First-principles data

At the r2SCAN+rVV10 level, amorphous tantalum titanium scandium oxide (Ti/(Ta+Ti+Sc) = 0.37, Sc/(Ta+Ti+Sc) = 0.07) (remark: a learned potential made the glass) shows a density of 6.25 g/cm³.
According to r2SCAN+rVV10, amorphous aluminum scandium silicon oxide (Sc/(Al+Sc+Si) = 0.22, Si/(Al+Sc+Si) = 0.2) (remark: a learned potential made the glass) has a density of 3.09 g/cm³.